First-principles data

formula; system; method; remark; isotropic ²⁵Mg hyperfine coupling a [MHz]; axial ²⁵Mg hyperfine coupling b (A∥ = a + 2b) [MHz]
magnesia; Ti–vacancy defect pair (Ti_Mg–V_O), charge -1, spin 3/2, about C4v symmetry, nucleus: Mg with 5 O at 2.11 to 2.15 Å, 2.81 Å from the atom with the most spin, mean of 4 alike; HSE06; the isotropic part lacks core polarization; -7.63; -0.66